Computed values

Calculations on a neutral Se interstitial in ZrSe2Br2 (space group C2/m) (30-atom cell, from the pure elements) with BEEF-vdW yield a formation energy E_f of 1.02 eV.
With WC, we obtain for monoclinic Sc2S3 (010) (space group C2/c) (10.8 Å film) (remark: doubtful: it includes the strain energy of another functional's geometry) a surface energy σ of 0.51 J m-2.